DFT results

cubic Ca₆HfO₈ in #225, neutral O vacancy defect (6-fold site), 30-atom host supercell | GGA-PBEsol | mean radial displacement of the defect's first coordination shell (positive outward): 0.036 Å | maximum host-atom displacement Δr_max: 0.043 Å
monoclinic ordered Hf₀.₅Zr₀.₅O₂ in #7, neutral Zr vacancy defect, 24-atom host supercell | GGA-PBEsol | mean radial displacement of the defect's first coordination shell (positive outward): 0.202 Å | maximum host-atom displacement Δr_max: 0.659 Å